Formula, Symmetry, Theory, Remark, Enthalpy of formation [eV/atom]
rhombohedral BGaIn₃Sb₅, No. 160, DFT-PBEsol, -, 0.17
hexagonal Nb₂S₄Se₂W, No. 187, mBEEF, doubtful: it includes the strain energy of another functional's geometry, -0.86
orthorhombic Al₅AuMoW, No. 25, hybrid DFT (HSE06), -, -0.31
monoclinic FeNi₄Pd₂Pt, No. 6, DFT-PBEsol, doubtful: it relaxed to a cell whose proportions differ from the given one's by over 8%, -0.03
orthorhombic CoCu₃Pt₂, No. 47, hybrid DFT (HSE06), doubtful: it includes the strain energy of another functional's geometry, -0.24
cubic GeIrMnTi, No. 216, MS2, -, -0.65
monoclinic AgBiSn, No. 8, OFR2, doubtful: it includes the strain energy of another functional's geometry, 0.09
orthorhombic Ge₂MoSi₄Ti₂, No. 21, DFT (r2SCAN), -, -0.42
Ti2Cr2C3, C2/m, DFT-PBEsol, -, -0.60
monoclinic I₆MnRu, No. 12, DFT (LDA), doubtful: it includes the strain energy of another functional's geometry, -0.53
monoclinic AsAuO₄, No. 15, SevenNet-l3i5 (machine-learned potential), -, -0.71
orthorhombic Cs₂PtSb₂, No. 63, revTPSS, -, -0.48